Calculated properties

Formula	Symmetry	Case	Functional	Result
HfCoIn5	P4/mmm	-	PET-OMat-S (machine-learned potential)	volume 21.3 Å³ per atom
Ta2Ir3Co3	Pm	on the lattice of Mo2Ir3Co3	AM05	density of states within about 0.2 eV of the Fermi level 0.671 states/eV per atom
Mg3Nb2O8	C2/m	-3% uniaxial strain along [100]	DFT-r2SCAN	lattice constant a 10.16 Å; lattice constant b 6.134 Å; lattice constant c 5.178 Å; density 4.242 g/cm³; mean distance to the nearest neighbour 1.899 Å; shortest distance from Mg to its first shell of neighbours 2.049 Å
RbKCdO2	I4mm, no. 107	-	revTPSS	mean electron mass 0.69 electron masses